Calculated properties

Pd$_8$Te (palladium telluride) in I4/mmm, +1.5% uniaxial strain along [110]
functional: BEEF-vdW
average DOS within approximately ±0.2 eV of the Fermi level: 1.037 states/eV per atom

vanadium monosulfide in Pnma, -2.4% biaxial strain in the (010) plane, other dimensions held
functional: DFT (LDA)
average DOS within approximately ±0.2 eV of the Fermi level: 0.876 states/eV per atom

intermetallic Nb$_2$Ni$_2$Zn$_3$ in C2/m
functional: DFT (r2SCAN)
average DOS within approximately ±0.2 eV of the Fermi level: 0.628 states/eV per atom

intermetallic Ir$_2$NiSn in P4/mmm
functional: HISS
average DOS within approximately ±0.2 eV of the Fermi level: 0.385 states/eV per atom
mean Fermi speed: 4.668 10⁵ m/s

L1₂-ordered AgPt$_3$, +1% uniaxial strain along [110], other dimensions held
functional: WC
remark: doubtful
average DOS within approximately ±0.2 eV of the Fermi level: 0.959 states/eV per atom

Ca2Pd6Ga in C2/m, -1% uniaxial strain along [100]
functional: DFT (r2SCAN)
average DOS within approximately ±0.2 eV of the Fermi level: 0.331 states/eV per atom
total energy per atom referenced to zero strain: 0.611 meV/atom
σ$_{uniaxial}$ (tensile > 0): -1.103 GPa

intermetallic MnCo$_2$Zn$_3$ in Cmmm, +1% biaxial strain in the (001) plane, other dimensions held
functional: DFT (PBEsol)
average DOS within approximately ±0.2 eV of the Fermi level: 0.878 states/eV per atom
spin polarization near E$_F$: -58.67 %
maximum atom-resolved spin moment: 2.955 μB
total energy per atom referenced to zero strain: 2.423 meV/atom
average in-plane stress (tensile positive): 3.240 GPa

intermetallic Pd$_4$Ag$_3$Sn$_2$ in C2/m, on the lattice of Pd4Cu3Sn2
functional: HISS
remark: doubtful
average DOS within approximately ±0.2 eV of the Fermi level: 0.192 states/eV per atom

InAl$_3$P$_4$ (indium aluminum phosphide) in I4/mmm
functional: DFT (LDA)
average DOS within approximately ±0.2 eV of the Fermi level: 0.436 states/eV per atom

intermetallic Re$_3$Ir in Pm$\bar{3}$m
functional: MN12-L
average DOS within approximately ±0.2 eV of the Fermi level: 0.699 states/eV per atom
mean Fermi speed: 5.793 10⁵ m/s

Zr$_4$GeC$_2$Se in P$\bar{6}$m2
functional: DFT (PBEsol)
average DOS within approximately ±0.2 eV of the Fermi level: 0.346 states/eV per atom
VRH shear modulus G: 105.2 GPa
Young's modulus E in the Hill approximation: 258.5 GPa
elastic modulus C$_{11}$: 276.6 GPa
elastic modulus C$_{12}$: 85.86 GPa
elastic modulus C$_{13}$: 103.1 GPa

double perovskite ReCaBa$_2$O$_6$ in I4/m
functional: SCAN+rVV10
average DOS within approximately ±0.2 eV of the Fermi level: 0.479 states/eV per atom